r2SCAN+rVV10 predicts that orthorhombic SnCdAg2Te2Se2(010) (Fmm2) (outermost layer a half layer of Ag2Te2, subsurface CdSnSe2) has an isotropic surface stress f (tensile positive) of 0.4 N/m.

r2SCAN predicts that tetragonal LuBa2O4(001) (I4/mmm) (outermost layer O, subsurface Ba) has an isotropic surface stress f (tensile positive) of 0.5 N/m.

r2SCAN gives hexagonal Al3Ta5C(10-10) (P63/mcm) (outermost layer Al, subsurface Ta) an isotropic surface stress f (tensile positive) of 5.2 N/m.

r2SCAN gives monoclinic Ti2Hf2C3(100) (C2/m) (outermost layer a half layer of C, subsurface Hf) an isotropic surface stress f (tensile positive) of 0.1 N/m.

r2SCAN predicts that tetragonal SnAu2Mg3(100) (P4/mmm) (outermost layer a half layer of Au2Sn, subsurface 3 Mg) has an isotropic surface stress f (tensile positive) of 0.9 N/m.

r2SCAN predicts that orthorhombic IrErSi(100) (Pnma) (outermost layer a half layer of Er, subsurface Ir) has an isotropic surface stress f (tensile positive) of 2.5 N/m.

r2SCAN predicts that the (001) facet of orthorhombic RuB2 (ruthenium diboride) (Pmmn) (outermost layer Ru, subsurface 2 B) has an isotropic surface stress f (tensile positive) of 1.8 N/m.

r2SCAN predicts that hexagonal Y4GeN3(21-30) (P63/mmc) (outermost layer Ge (out of Y2GeN2), subsurface 2 Y (out of Y4N2), 2 N (out of Y2GeN2), Y2Ge (out of Y2GeN2), Y2N2 (out of Y4N2), Y2N2 (out of Y2GeN2) and Y2GeN2) has an isotropic surface stress f (tensile positive) of 0.5 N/m.

r2SCAN predicts that tetragonal Sn2Ru(110) (I4/mcm) (outermost layer a half layer of Sn, subsurface Sn) has an isotropic surface stress f (tensile positive) of 1.3 N/m.

r2SCAN predicts that orthorhombic CoTbC2(100) (Amm2) (outermost layer a half layer of Tb, subsurface CoC2) has an isotropic surface stress f (tensile positive) of 1.0 N/m.

r2SCAN gives tetragonal Cu2As(100) (P4/nmm) (outermost layer a half layer of Cu2As, subsurface Cu2As) an isotropic surface stress f (tensile positive) of -0.3 N/m.

r2SCAN predicts that tetragonal Pt2PdY(111) (P4/mmm) (outermost layer Pt2PdY, subsurface Pt2PdY) has an isotropic surface stress f (tensile positive) of 2.1 N/m.

r2SCAN gives tetragonal Mo3Si4(101) (I4/mmm) (outermost layer Si, subsurface Mo, Si, Mo, Si and Mo) an isotropic surface stress f (tensile positive) of 2.3 N/m.

r2SCAN predicts that the (014) surface of Ti4GeSi3 (P21/m) (ending in GeSi3 over 4 Ti) has an isotropic surface stress f (tensile positive) of 2.2 N/m.

r2SCAN predicts that the (100) surface of PaP2 (P4/nmm) (ending in half a plane of PaP2 over PaP2) has an isotropic surface stress f (tensile positive) of 0.8 N/m.

r2SCAN gives orthorhombic Zn2IrSc3(130) (Cmmm) (outermost layer a half layer of Sc, subsurface IrZn2) an isotropic surface stress f (tensile positive) of 0.9 N/m.

r2SCAN gives half-Heusler SnPdHf(100) (outermost layer a half layer of Pd, subsurface HfSn) an isotropic surface stress f (tensile positive) of 1.9 N/m.

r2SCAN predicts that orthorhombic Ni2LaAsN(100) (Cmcm) (outermost layer Ni2LaAsN, subsurface Ni2LaAsN) has an isotropic surface stress f (tensile positive) of 0.9 N/m.

r2SCAN predicts that the (100) surface of CaFePN (P4/nmm) (ending in CaFePN over CaFePN) has an isotropic surface stress f (tensile positive) of -0.2 N/m.

r2SCAN predicts that monoclinic Mn3BaO6(010) (C2/m) (outermost layer Mn3BaO6, subsurface Mn3BaO6) has an isotropic surface stress f (tensile positive) of 2.1 N/m.

r2SCAN gives tetragonal Pt2ThGe2(100) (P4/nmm) (outermost layer Pt2ThGe2, subsurface Pt2ThGe2) an isotropic surface stress f (tensile positive) of 3.1 N/m.

r2SCAN predicts that the (001) surface of Ti3Si (P42/n) (ending in Si (out of TiSi) over Ti (out of TiSi) and Ti) has an isotropic surface stress f (tensile positive) of 1.3 N/m.

r2SCAN predicts that monoclinic PdNiSi2(10-1) (P21/m) (outermost layer NiPd, subsurface Si) has an isotropic surface stress f (tensile positive) of 1.8 N/m.

r2SCAN gives monoclinic Al2Ca6O(001) (C2/m) (outermost layer Ca, subsurface Al) an isotropic surface stress f (tensile positive) of 0.5 N/m.

r2SCAN predicts that tetragonal Bi2EuO4I(001) (P4/mmm) (outermost layer a half layer of I, subsurface Bi) has an isotropic surface stress f (tensile positive) of 0.7 N/m.

r2SCAN+rVV10 predicts that chalcopyrite SnCdSb2(001) (outermost layer a half layer of Sb, subsurface CdSn) has an isotropic surface stress f (tensile positive) of 0.7 N/m.

r2SCAN+rVV10 predicts that monoclinic C12H10O2PbS2(101) (P21/c) (outermost layer H, subsurface a half layer of H4C2O2, 2 C and H) has an isotropic surface stress f (tensile positive) of 0.2 N/m.

r2SCAN predicts that orthorhombic RuSbAs(100) (Pmn21) (outermost layer RuSbAs, subsurface RuSbAs) has an isotropic surface stress f (tensile positive) of 1.0 N/m.

r2SCAN gives the (100) surface of Mg3PdGa3 (C2/m) (ending in Mg over Ga) an isotropic surface stress f (tensile positive) of 1.6 N/m.

r2SCAN gives the (101) surface of SrPd2Al9 (I41/amd) (ending in half a plane of Pd over 2 Al) an isotropic surface stress f (tensile positive) of 1.3 N/m.

r2SCAN+rVV10 gives orthorhombic caesium lead bromide(001) (outermost layer a half layer of Br, subsurface Pb) an isotropic surface stress f (tensile positive) of 0.3 N/m.

r2SCAN gives β-molybdenum digermanide(101) (I4/mmm) (outermost layer Ge, subsurface Mo) an isotropic surface stress f (tensile positive) of 1.7 N/m.